{"compound": "Hf-Cr-Ru-Al compound HfCrRuAl", "space_group": "F-43m", "system": "(110)-oriented surface, 6.6 Å thin film", "method": "r²SCAN", "work function Φ [eV]": 4.4}